Simulation summary

| formula | space group | theory | remark | mean atomic volume [Å^3/atom] |
|---|---|---|---|---|
| Ca2LaAu2 | P4/mbm | DFT-PBEsol | - | 26.9 |
| Ni4Pd2InSn | Amm2 | MACE-MPA-0 (machine-learned potential) | - | 14.2 |
| Ag2AuIn2Sb2 | P-1 | DFT-PBEsol | - | 23.6 |
| Pt2PdGe | C2/m | r2SCAN+D3(BJ) | - | 15.0 |
| In4GaP3Sb2 | Imm2 | PET-MAD-S 1.6 (machine-learned potential) | - | 28.0 |
| Li4H16As3PC4O12 | P1 | rVV10 | doubtful: the cell isn't fully relaxed | 10.4 |
| Sr6AlInO2 | Fm-3m | rSCAN | - | 27.9 |
| ZnCdSn2O6 | R32 | MACE-MPA-0 (machine-learned potential) | - | 12.3 |
| LiLuSeS | P1 | PET-MAD-S 1.6 (machine-learned potential) | - | 20.7 |
| Mn2IrAl | F-43m | r2SCAN+rVV10 | - | 14.1 |
| CdHg4S2Se3 | Imm2 | PET-OMAD-S+D3(BJ) (machine-learned potential) | - | 26.4 |
| NiBi2O6 | P4_2/mnm | DFT-PBEsol | - | 12.5 |